Simulation summary

formula	case	functional	mean length of its Mo-Mo bonds to the surface (before the kick) [Å]	mean length of its Mo-F bonds to the surface (before the kick) [Å]	Bader charge of the kicked Mo (before the kick) [e]	mean Bader charge of the F bonded to it (before the kick) [e]	mean Bader charge of the Mo bonded to it (before the kick) [e]
clean Mo(110) surface after addition of 4.8 F/nm²	recoil ejection of Mo from the surface, kick along the outward normal to the Mo atom, which has 10 Mo-Mo and 2 Mo-F bonds to the surface and lies 1.37 Å below the highest atom, 0.84 nm² cell at 0 K	r2SCAN	2.91	2.31	0.34	-0.72	0.13